First-principles data

Calculations on an ordered monolayer of the phosphonic acid C11H25O3P (R-PO(OH)2 → RPO3H* + ½ H2, R = undecyl) on bare TiN(100) (4.48 molecules per nm², 2 per cell) with rev-vdW-DF2 (remark: this kind of calculation missed its lab check) yield a monolayer thickness d between the uppermost atoms of the uncoated substrate and of the molecules, neglecting H of 14.2 Å.
With r²SCAN+rVV10, we obtain for MoOCl4 adsorbed on bare NiSi(010), in the setting Pnma, whose b is the shortest axis (coverage 0.89 per nm², intact) (remark: not checked against measurements; the thin slab distorts; the surface is metastable, as it has a lower form; at best metastable, as a reacted form is lower in r2SCAN+rVV10) an electronic adsorption energy ΔE<sub>ads</sub>, exothermic negative of -4.34 eV.
With r²SCAN ΔSCF on r²SCAN+rVV10 geometries, we obtain for a C atom (in C4H13N2Si; bonded to 3 H and N; one of 4 alike) of reacted SiH(NMe2)3 (split into C4H13N2Si (on Al and N) and C2H6N (on Al)) on clean AlN(10-10) surface (θ = 1.08 nm⁻²) (remark: its lab check passed, but had no case like this; other products may be lower) a C 1s core-level binding energy (CLBE, from the surface's pre-adsorption vacuum level, aligned to one measured peak) of 290.90 eV.
Calculations on BaO (rock salt) (stress-free, space group Fm-3m, pseudocubic axes a ≤ b ≤ c) with LDA (remark: the same calculation in PBEsol on the r2SCAN+rVV10 structure missed its lab check) yield an ion-clamped dielectric constant in the a direction of 4.29, an optical dielectric constant along the b axis of 4.29 and an ε^∞_cc of 4.29.
With PBE0-D3(BJ)//ωB97X-D3(BJ), we obtain for the gas-phase dissociative electron attachment e⁻ + nPrNH2 → CH3CH2CHNH2 + H⁻ (parent molecule: propylamine) (remark: not checked against measurements) a thermodynamic threshold energy at 0 K of 3.10 eV.
Calculations on gold at the magnesium position (Au<sub>Mg</sub>) in MgO (magnesium oxide) (+1 charge state with 2 unpaired e⁻, excluding scattering by free carriers) with PBEsol (partly with r²SCAN force constants) + T-matrix and Boltzmann transport (remark: the same calculation in r2SCAN missed its lab check on dopants that give free carriers; the defect's scattering is probably a little low; leaves out scattering by the defect's spin or reorientation) yield a phonon thermal conductivity at 300 K and a defect density of 1 × 10¹⁷ cm⁻³ of 54.2 W/m-K, a 300 K lattice thermal conductivity at a defect density of 1E18 cm-3 of 53.8 W/m-K, a lattice thermal conductivity at 300 K for a defect concentration of 1 × 10¹⁹ cm⁻³ of 50.6 W/m-K, a lattice thermal conductivity κ<sub>L</sub> (300 K, 1e20 defects/cm³) of 37.3 W/m-K and a phonon thermal conductivity at 300 K and a defect density of 1 × 10²¹ cm⁻³ of 14.5 W/m-K.
Calculations on a Ti cluster of 5 atoms on the Si(111) surface, each top Si site bearing a single CH<sub>3</sub> with r²SCAN+rVV10 (remark: this method missed its lab check; reactions weren't searched for, so a lower one may exist) yield an energy difference E(surface bonds broken) − E(lowest intact form) of -2.96 eV.
With rev-vdW-DF2, we obtain for CH<sub>2</sub>CHCH* + O* -> CH<sub>2</sub>CHC* + OH* on Ir (211) (remark: this method missed its lab check; a much lower path may exist) a reaction barrier referenced to the separately adsorbed reactants of 1.89 eV.
With RPBE//r²SCAN+rVV10, we obtain for the ligand transfer F* + SiCl2(CH3)2 → Cl* + SiFCl(CH3)2, which hands Cl to the added Zr atom (originally bonded to 6 F) on β-ZrF<sub>4</sub>(100) + 1 ZrF<sub>4</sub> unit (simulation cell with a 1.54 nm² cross-section parallel to the surface) (remark: not checked against measurements) a pre-reaction adsorption energy, negative for a bound state of 0.13 eV, a reaction energy ΔE = E(separated products) − E(separated reactants) of 0.14 eV, a reaction energy with products still adsorbed, relative to the separated reactants of 0.12 eV, a desorption energy of the product molecule of 0.02 eV and a ΔE<sub>r</sub> between separated reactants and separated products, surface in its lowest-lying structure found of -0.05 eV.
Calculations on a vacuum-separated ZrO<sub>2</sub> (001) slab containing 6 cation planes and constructed from the non-centrosymmetric orthorhombic structure (space group Pca2_1) (bulk P ∥ c, 1 H<sub>2</sub>O/face taken up in a 27 Å² cell, P+ and P− faces as cut) with HSE06 on r²SCAN+rVV10 geometries (remark: the same calculation in r2SCAN+rVV10 missed its lab check; the film left that phase as it relaxed, and what it became depends on the search; rough, as the bare film leaves this phase) yield a mean H<sub>2</sub>O uptake energy per molecule, relative to the adsorbate-free film (negative if downhill) of -1.711 eV.
With r²SCAN+rVV10, we obtain for a rearranged configuration of a-Al<sub>2</sub>O<sub>3</sub> with surface OH after HCl adsorption at 5.4 molecules/nm² (simulation cell with a 1.11 nm² cross-section parallel to the surface) (remark: a rebuilt layer, which a real surface needn't reach; one patch of a glass that a learned potential made) a ⟨q<sub>Bader</sub>⟩, added H, CN_O = 1 of 0.62 e and a ⟨d(H–O)⟩ for added H bonded to 1 O of 0.984 Å.
Calculations on a Zn atom (with a share of the trapped electrons; neighbours O at 1.98, 2.01 and 2.08 Å; nearest metal Ga at 2.50 Å; 1.42 Å from the defect) at an O vacancy holding one H (charge -1; as H on metal; the missing O was bonded to 2 Ga and 1 Zn; nearest metals Zn at 1.4 Å, Ga at 1.4 Å, Ga at 2.0 Å, Zn at 3.4 Å and Zn at 3.7 Å) in a-InGaZnO<sub>4</sub> obtained at a quenching rate of 3 K ps⁻¹ with LAK ΔSCF on r²SCAN geometries (remark: not checked against measurements; a learned potential made the glass; it may ionize in a larger cell; metals trap two of the electrons, and in HSE06 such forms are almost never as stable as charge +1; without the cell's charged background, about 0.2 eV higher per unit of positive charge) yield a Zn 2p BE shift vs. mean Zn BE of the defect-free film of -0.38 eV.
Calculations on a t-HfO<sub>2</sub> (110) slab in vacuum (P42/nmc, 6 cation layers) (indexed with a = 3.6 Å, b = 3.6 Å, c = 5.2 Å, 1 × (O → NH) per 26 Å² on each surface) with HSE06 on r²SCAN+rVV10 geometries (remark: not checked against measurements; the film left that phase as it relaxed, and what it became depends on the search; sensitive to the arrangement of H; the k-mesh can miss a band edge) yield an IP (average of both sides) of 6.29 eV, an electron affinity χ (two-surface average) of 1.96 eV and a calculated band gap (counting any surface states) of 4.33 eV.
Calculations on an O atom (bonded to 3 Ga; 3.11 Å from the defect) at interstitial H (charge -1; as a hydroxyl; nearest metals Ga at 2.4 Å, Ga at 2.6 Å, Ga at 2.6 Å, Ga at 2.8 Å and Zn at 2.8 Å) in amorphous GaZnO_x (Ga/Zn = 5/1) with r2SCAN (remark: such values missed their lab check; a learned potential made the glass; it may ionize in a larger cell; metals trap two of the electrons, and in HSE06 such forms are almost never as stable as charge +1; includes a lasting rearrangement of the glass) yield a ¹⁷O quadrupole coupling constant (C_Q) of 5.31 MHz and an EFG asymmetry parameter η of 0.69.
Calculations on the gas-phase dissociative electron attachment e⁻ + BH(NMe2)2 → B(NMe2)2⁻ + H with B2GP-PLYP-D3(BJ)//ωB97X-D3(BJ) (remark: not checked against measurements) yield a thermodynamic threshold energy at 0 K of 4.60 eV.
With r²SCAN on HSE06 geometries, we obtain for interstitial Si in α-quartz SiO2 (P3221) (charge +1, spin 1/2, about C1 symmetry, nucleus: O with 2 Si at 1.59 to 1.60 Å, part of the defect, 3.18 Å from the atom with the most spin) (remark: the state is in doubt) an electric quadrupole interaction constant eQV_zz/h of O-17 of -4.63 MHz and a Voronoi atomic spin population ρ of 0.011 electrons.
With r²SCAN+rVV10, we obtain for a neutral Mg atom on Ga's site in clean (2×2)-reconstructed GaN(0001) with gallium adatoms (cell cross-section 1.05 nm² parallel to the surface) (remark: the polar slab has an unscreened field) a mean length of the Mg atom's bonds to the host (in an adatom's place) of 2.70 Å, a mean length of the Mg atom's bonds to the host (in the top atomic layer (a site that bears an adatom)) of 2.23 Å, a mean length of the Mg atom's bonds to the host (in the top atomic layer (a threefold site)) of 2.02 Å, a ⟨d(Mg–host)⟩ for Mg in atomic layer 3 of 2.06 Å and a mean length of the Mg atom's bonds to the host (in the fifth atomic layer) of 2.05 Å.
With r²SCAN on r²SCAN+rVV10 geometries, we obtain for the adsorbed product of the step S-H* + HfCl4 → S-HfCl3* + HCl on zinc-blende ZnS(110), with one H2S for each top Zn, a third of them split into SH and H (coverage 0.82 per nm²) (remark: the surface is metastable, as it has a lower form; the product may have lower forms) a change in vacuum level on adsorption (after minus before) of 0.69 eV.
With HSE06, we obtain for an N atom (bonded to 1 Al at 1.90 Å and 3 Ga at 1.95 to 1.96 Å; 6.1 Å into the Al0.25Ga0.75N from the interface at the N face (000-1) of Al0.25Ga0.75N) in a stack of Al<sub>0.25</sub>Ga<sub>0.75</sub>N(0001) with an overlayer of Al<sub>2</sub>O<sub>3</sub> (remark: one small model of the interface; the glass has partly ordered) an IAO partial charge on N in the ground state of -0.91 e.
With r²SCAN-D4//ωB97X-D3(BJ), we obtain for the gas-phase ligand exchange Mo(CH2CHCH2)Cp(CO)2 + AlH3 → MoH(CH2CHCH2)(CO)2 + AlH2Cp (remark: not checked against measurements) an enthalpy change of the reaction at 298 K of 189.3 kJ mol⁻¹.
Calculations on the magnesium–gallium complex (Mg<sub>Zn</sub>–Ga<sub>Zn</sub>) in ZnO (zinc oxide) (charge +1, atom: O with 1 Ga at 1.88 Å, 1 Mg at 2.00 Å and 2 Zn at 2.03 Å, 1.9 Å from the defect) with HSE06 ΔSCF on r²SCAN geometries (remark: such values missed their lab check) yield an O 1s binding energy shift with respect to the pristine bulk of 1.10 eV.
With r²SCAN + one-dimensional multiphonon theory with HSE06 coupling, we obtain for interstitial germanium (Ge<sub>i</sub>) in zinc-blende SiGe (ordered alloy, total magnetic moment 1 μB for q = +1 and 0 μB for q = 0, metastable configuration for q = +1) (remark: one charge is never the lowest (negative U); the same atoms are lower as another defect; one vibration describes it poorly; one charge would lose its carrier to a band; such values missed their lab check badly, and real capture can be far faster) a direct multiphonon hole capture cross-section at 300 K, charge state 0 of 1.7e-16 cm².
With PW6B95-D3(BJ)//ωB97X-D3(BJ), we obtain for the product complex of the gas-phase ligand exchange MoCl4 + Al(N(CH3)2)3 → Mo(N(CH3)2)Cl3 + Al(N(CH3)2)2Cl (multiplicity = 3) (remark: not checked against measurements) a relative enthalpy at 298 K (vs. separated reactants) of -221.8 kJ mol⁻¹.
Calculations on the EI fragmentation AlCl3(OH2) + e⁻ → [H2O]⁺ + AlCl3 + 2e⁻ (gas phase) with ωB97M-V//ωB97X-D3(BJ) (remark: not checked against measurements) yield a thermodynamic threshold energy at 0 K of 13.60 eV.